| Crystal | Symmetry | Case | Functional | Remark | Result |
|---|---|---|---|---|---|
| polar orthorhombic hafnium(IV) oxide | Pca2$_{1}$, no. 29 | nearest-neighbor $\mathrm{Sc_{Hf}}$–$\mathrm{Si_{Hf}}$ pair, charge -2, spin 1/2, about C1 symmetry, nucleus: Si with 3 O at 1.68 to 1.70 Å, part of the defect and with the most spin | hybrid DFT (HSE06) | the electron may be partly the host's own; the isotropic part lacks core polarization | smallest-magnitude principal value of the ²⁹Si hyperfine tensor -1630 MHz; middle principal silicon-29 HFC value by magnitude -1631 MHz; ²⁹Si A-tensor eigenvalue of greatest magnitude -1809 MHz |
| H-decorated O vacancy near the interface of amorphous HfO$_{2}$ on amorphous SiO$_{2}$ | - | distance from interface 1 into the amorphous HfO$_{2}$: 2.7 Å | HISS | one site in one model; a metastable level in HSE06; the passivant doesn't stay bonded at the defect; the same calculation in HSE06 missed its lab check | +2/+1 CTL referenced to the VBM of amorphous HfO$_{2}$ 2.03 eV |
| amorphous ternary oxide containing indium and gallium in a mole ratio of 3 to 1 | - | O atom (bonded to 2 In and 1 Ga; 3.73 Å from the defect) at interstitial H (charge +1; as a hydroxyl; nearest metals In at 2.7 Å, In at 2.7 Å, In at 2.8 Å, In at 2.9 Å and In at 3.0 Å) | HSE06 on r²SCAN geometries | such values missed their lab check; a learned potential made the glass; includes a lasting rearrangement of the glass | C_Q (e²qQ/h) of ¹⁷O 5.30 MHz |
| amorphous In-Ga-Zn oxide (In:Ga:Zn = 3:2:1) | - | H atom (of a hydroxyl; nearest O at 0.985 and 1.85 Å; its O has Zn at 2.03 Å (which has 3 O), In at 2.23 Å (6 O)) at interstitial H (charge +1; as a hydroxyl; nearest metals Zn at 2.4 Å, In at 2.6 Å, Zn at 2.8 Å, Ga at 3.2 Å and Ga at 3.4 Å) | DFT (r2SCAN) | such values missed their lab check, which had only other elements; a learned potential made the glass | ²H quadrupolar coupling constant (C_Q) 0.240 MHz; electric field gradient asymmetry parameter 0.08 |
| a shorted capacitor of wurtzite AlN (0001) between Al(111) electrodes | - | 8 cation planes thick, fcc Al strained to fit the film, abrupt single-domain model, polarized from bottom to top, with one N vacancy in the layer of cation plane 3 from the bottom, one per 58 Å², neutral cell, planes counted from the interface that the polarization points away from | r²SCAN+rVV10 | not checked against measurements; an electrode reconstructed | shift of the local bands in cation layer 1 caused by the defect, measured from the Fermi energy -0.50 eV; shift of the local bands in cation layer 2 caused by the defect, measured from the Fermi energy -0.71 eV; shift of the local bands in cation layer 3 caused by the defect, measured from the Fermi energy -1.00 eV; shift of the local bands in cation layer 4 caused by the defect, measured from the Fermi energy -0.68 eV; shift of the local bands in cation layer 5 caused by the defect, measured from the Fermi energy -0.51 eV; shift of the local bands in cation layer 6 caused by the defect, measured from the Fermi energy -0.35 eV |
| CH2OH adsorbed on Ru(0001) precovered with 2.5 acac per nm² | - | 1.59 nm² cell, acac: acetylacetonate | RPBE//rev-vdW-DF2 | the same calculation in rev-vdW-DF2 missed its lab check on clean surfaces; the clean surface's cell may differ in width | E$_{ads}$ − E$_{ads}$(clean surface), positive if weaker -0.01 eV |
| amorphous ternary oxide containing indium and gallium in a mole ratio of 2 to 1 | - | O atom (bonded to 1 In and 2 Ga at 1.85 to 2.30 Å), sample 5, generated by quenching, no defect introduced | DFT (r2SCAN) | such values missed their lab check; a learned potential made the glass | C_Q (e²qQ/h) of ¹⁷O 5.01 MHz; electric field gradient asymmetry parameter 0.43 |
| elemental silicon | - | nearest-neighbor $\mathrm{Ga_{Si}}$–$\mathrm{Cr_{i}}$ pair, charge 0, spin 5/2, about C3v symmetry, nucleus: Si with 4 Si at 2.32 to 2.42 Å and 1 Cr at 2.50 Å, 2.5 Å from the atom with the most spin, mean of 3 alike | DD-PBE0 on HSE06 geometries | - | atomic spin population (Voronoi partitioning) 0.107 electrons |
| monoclinic P21/c ZrO$_{2}$ with 12.5% cation-site Gd doping and 3.12% of O sites vacant for charge compensation | - | in-plane lattice fixed to the polar phase's (001) plane at +2% biaxial strain, most stable orientation of this phase, one Zr$_{28}$Gd$_{4}$O$_{62}$ special quasirandom structure | r²SCAN+rVV10 | not checked against measurements | average clamped static dielectric constant 19.7; clamped static ε$_{⊥}$ with the long axis and the twofold axis in-plane 21.9; mean electronic dielectric constant 4.73; lowest principal low-frequency permittivity at constant strain, electronic plus ionic 17.1; intermediate principal value of the clamped static dielectric tensor 20.1; maximum principal value of the clamped static dielectric tensor (constant strain) 21.9 |
| bare monoclinic ZrO2(-111) | - | ordered monolayer of the sulfonic acid C10H5F17O3S (R-SO3H → RSO3* + H*, R = 1H,1H,2H,2H-perfluorodecyl, H* on a surface anion), 2.25 molecules per nm², 1 per cell | rev-vdW-DF2 | - | number of gauche dihedrals in the tail chains 0 per cell; average number of molecule–surface bonds 2 per molecule; average adsorbate–substrate bond length d(O–Zr) 2.25 Å |
| nitrogen incorporated in place of oxygen in an amorphous In-Zn-O network (In-to-Zn ratio of 5 to 1) | - | at an O site with original In–O bond lengths of 2.04, 2.07 and 2.11 Å, E$_{F}$ at the CBM, referenced to ½N$_{2}$ and ½O$_{2}$ | HSE06 (relaxed in HSE06) | a learned potential made the glass; not checked against measurements, and a related check on crystals missed; one site in one model; includes a lasting rearrangement of the glass | charged-state formation energy (q = -1) 4.76 eV |
| tungsten hemicarbide | P$\bar{3}$1m, no. 162 | Os dissolved, element-rich limits at μ$_{i}$ = μ$_{i}$(pure element) or where a vacancy formation energy reaches zero, other compounds neglected | RPBE on r²SCAN geometries | the same calculation in r2SCAN missed its lab check | activation energy for W-vacancy-mediated diffusion at equilibrium under W-rich conditions, referenced to the most stable site 3.86 eV; activation energy for W-vacancy-mediated diffusion at equilibrium under C-rich conditions, referenced to the most stable site 3.81 eV |
| clean W(110) | - | band of the C-H stretch of CH bonded to two C and three W (one mode per cell) at the reacting site after the step RuCp2 → Ru(C5H5)* + C5H5*, 1.1 nm² surface cell | rev-vdW-DF2 | such values missed their lab check in r2SCAN+rVV10; the product may have lower forms | harmonic frequency 2828 cm-1 |
| aluminium nitride | - | nearest-neighbor $\mathrm{Ti_{Al}}$–$\mathrm{Zn_{Al}}$ pair, charge +1, spin 1/2, about Cs symmetry, nucleus: Zn with 4 N at 1.95 to 2.21 Å, part of the defect, 2.21 Å from the atom with the most spin | hybrid DFT (HSE06) | - | eQV_zz/h (⁶⁷Zn) 48.6 MHz; asymmetry parameter η 0.32; atomic spin population (Voronoi partitioning) 0.048 electrons; site-projected net spin of s character (PAW sphere) -0.013 electrons; site-projected net spin of p character (PAW sphere) 0.020 electrons; integrated d spin density inside the atomic PAW sphere 0.043 electrons |
| the gas-phase ligand exchange RhCl(CO)2 + GeH4 → RhH(CO)2 + GeH3Cl | - | - | PBE0-D3(BJ)//ωB97X-D3(BJ) | not checked against measurements | enthalpy change at 298 K from the separated reactants to the singlet activated complex of step 1 of 2 -72.1 kJ mol⁻¹ |
| amorphous InGaZnO4 of low density (5.53 g/cm³) | - | O atom (bonded to 2 In, 1 Ga and 1 Zn; to 1 In, 1 Ga and 1 Zn without the defect; 3.37 Å from the defect) at an O vacancy with one H 2.2 Å away (charge -1; as H on metal; the missing O was bonded to 2 In and 1 Ga; the metals nearest to the vacant site are In at 1.4 Å, In at 1.9 Å, Ga at 2.9 Å, Zn at 3.0 Å and Ga at 3.1 Å) | LAK on r²SCAN geometries | such values missed their lab check; a learned potential made the glass; it may ionize in a larger cell; metals trap two of the electrons, and in HSE06 such forms are almost never as stable as charge +1 | C_Q (e²qQ/h) of ¹⁷O 4.04 MHz |
| amorphous In-Ga-Zn-O (In:Ga:Zn = 1:1:4) | - | Zn atom (bonded to 5 O; 3.44 Å from the defect) at an O vacancy with one H 3.8 Å away (charge -1; as H on metal; the missing O was bonded to 1 In, 1 Ga and 2 Zn; the metals nearest to the vacant site are Zn at 1.6 Å, In at 1.6 Å, Zn at 2.1 Å, Zn at 2.4 Å and Ga at 2.9 Å) | DFT (r2SCAN) | such values missed their lab check; a learned potential made the glass; it may ionize in a larger cell; metals trap two of the electrons, and in HSE06 such forms are almost never as stable as charge +1; the sign means little, as η is near 1 | ⁶⁷Zn quadrupolar coupling constant C_Q 22.3 MHz; electric field gradient asymmetry parameter 0.92 |
| MoSi2 | I4/mmm | antisite disorder, long-range order parameter 0.90, where 1 is ordered and 0 random, begun with parallel moments | LDA on PBEsol geometries | relaxed without spin | average local moment magnitude 0.00 μ_B; maximum absolute atomic magnetic moment 0.00 μ_B |
| gallium mononitride | - | nearest-neighbor $\mathrm{B_{Ga}}$–$\mathrm{Mn_{Ga}}$ pair, charge -1, spin 5/2, about C1 symmetry, nucleus: B with 4 N at 1.58 to 1.70 Å, part of the defect, 3.13 Å from the atom with the most spin | r²SCAN on HSE06 geometries | - | ¹¹B nuclear quadrupole coupling eQV_zz/h -0.70 MHz; atomic spin population (Voronoi partitioning) 0.011 electrons |
| the reaction AlCpCl* → AlCl* + (Cp)* on Al/Co-terminated CoAl(110) | - | - | harmonic transition-state theory on rev-vdW-DF2 | this method missed its lab check on barriers; an adsorbate's ring lies on the surface, and has nearly left its metal | log10 of the forward rate coefficient in s⁻¹ at 200 °C 8.7; log10 of the forward rate coefficient in s⁻¹ at 300 °C 9.6; log10 of the forward rate coefficient in s⁻¹ at 400 °C 10.2 |
| reaction Rh(MeCp)(chd)* + O* → Rh(cyclo[CH2CHCHCHCHCH])(MeCp)* + OH* on Rh(100) | - | chd: 1,3-cyclohexadiene | rev-vdW-DF2 | this method missed its lab check; an adsorbed state has a lower form, perhaps behind a barrier; a lower minimum lies just before the saddle; the top lies below the separated reactants or products | E$_{a}$ relative to separately adsorbed reactants -0.68 eV |
| a single Ta adatom on Re(0001) | - | - | transition-state theory on PBEsol | the same calculation in r2SCAN+rVV10 missed its lab check on barriers; the prefactor is assumed, and may be tenfold off | jump rate per path along the easiest diffusion direction at 25 °C 5.5e+08 s⁻¹; jump rate per path along the easiest diffusion direction at 100 °C 4.5e+09 s⁻¹; jump rate per path along the easiest diffusion direction at 250 °C 5.3e+10 s⁻¹; jump rate per path along the easiest diffusion direction at 400 °C 2.2e+11 s⁻¹ |
| amorphous Ga-Zn oxide (Ga:Zn = 1:5) | - | O atom (bonded to 4 Zn; 3.04 Å from the defect) at an O vacancy holding one H (charge -1; as H on metal; the missing O was bonded to 4 Zn; nearest metals Zn at 1.6 Å, Zn at 1.7 Å, Zn at 1.7 Å, Zn at 2.2 Å and Zn at 3.5 Å) | DFT (r2SCAN) | such values missed their lab check; a learned potential made the glass; metals trap two of the electrons, and in HSE06 such forms are almost never as stable as charge +1 | C_Q (e²qQ/h) of ¹⁷O -1.91 MHz; electric field gradient asymmetry parameter 0.50 |
| Y solute at the fcc Cu Σ5 (001) twist grain boundary | - | solute on the Cu site 2.8 Å away from the interface plane, boundary area of 0.64 nm² per solute atom | DFT (r2SCAN) | this method missed its lab check | segregation energy ΔE$_{seg}$ from a bulk Cu substitutional site (negative if bound) -1.31 eV |